Simulation summary

At the PBE level, PdLi2H4 in I4/mmm, #139 (-3% (001) biaxial strain) (remark: without LO-TO splitting) shows an ω_max(Γ) of 1911 cm^-1.

According to LDA, ilmenite-type ZnSiO3 has an E_form of -2.5 eV/atom. In the lab, ZnSiO3 (phase not stated) shows a formation enthalpy of -1260 kJ/mol, or -2.612 eV/atom (298 K).

According to PBEsol, Cd5S4Se in R3m, #160 (external pressure of 6 GPa) has an atomic volume of 23 Å3/atom.

At the PBE+D3(BJ) level, Al4GaAs5 in Imm2, #44 shows a computed bandgap energy of 1.4 eV.

At the SCAN level, RhCoAl2 in P4/mmm (remark: doubtful: it includes the strain energy of another functional's geometry) shows an E_form of -1.0 eV/atom.

According to GW (G0W0 from PBE), KH2PO3S in Cm, #8 (+1% (010) biaxial strain) has a computed bandgap energy of 7.3 eV.

According to PW91, NbMoN2 in P4/mmm, #123 has a computed bandgap energy of 0.0 eV.

At the PW91 level, a sheet of InS shows an IP of 5.8 eV.

According to PBE, Zn2SSe in P-4m2, #115 (external pressure of 3 GPa) has a density ρ of 4.798 g/cm^3, a mean distance to the closest neighbouring atom of 2.365 Å and a shortest Zn nearest-neighbor distance of 2.344 Å.

At the PBE level, CsFeS2 in Immm (+3% biaxial strain in the (001) plane) shows a maximum spin magnetic moment on a single atom of 2.894 Bohr magnetons, an E_strained − E_unstrained of 6.841 meV per atom and a half-trace of the in-plane stress tensor (compression negative) of 1.094 GPa.

According to PET-OMat-S (machine-learned potential), Ta5Ge3 in P6_3/mcm, #193 has an atomic volume of 17 Å3/atom.

According to r²SCAN, KBe2BO3F2 in R32 (at 10 GPa) has a hole eff. mass (directional harmonic avg.) of 2.656 m_e.